Hf5N4 [No. 166], single titanium impurity atom / DFT (r2SCAN) / heat of solution of Ti -0.47 eV / heat of solution of Ti at saturation 0.07 eV / change of volume by one atom of Ti -2.8 Å³
Ir3Si2 [P-3m1], dilute Ti solute / DFT (r2SCAN) / heat of solution of Ti -1.73 eV / heat of solution of Ti at saturation 0.96 eV / change of volume by one atom of Ti 4.2 Å³
Zr2GeN [No. 194], single titanium impurity atom / DFT (r2SCAN) / heat of solution of Ti -1.40 eV / heat of solution of Ti at saturation 0.20 eV / change of volume by one atom of Ti -7.0 Å³
InHf3N [No. 63], single titanium impurity atom / DFT (r2SCAN) / heat of solution of Ti -0.28 eV / heat of solution of Ti at saturation 0.06 eV / change of volume by one atom of Ti -4.0 Å³
Mo2Ta2C3 [No. 12], single titanium impurity atom / DFT (r2SCAN) / heat of solution of Ti -2.14 eV / heat of solution of Ti at saturation -0.01 eV / change of volume by one atom of Ti -1.7 Å³
alpha-Nb2C [No. 62], single titanium impurity atom / DFT (r2SCAN) / heat of solution of Ti -0.43 eV / heat of solution of Ti at saturation 0.19 eV / change of volume by one atom of Ti -1.2 Å³
ordered W0.75Mo0.25 [No. 225], single titanium impurity atom / DFT (r2SCAN) / heat of solution of Ti -0.91 eV / heat of solution of Ti at saturation -0.10 eV / change of volume by one atom of Ti -0.6 Å³
Zr4BN3 [No. 221], single titanium impurity atom / DFT (r2SCAN) / heat of solution of Ti 0.06 eV / heat of solution of Ti at saturation 0.56 eV / change of volume by one atom of Ti -4.9 Å³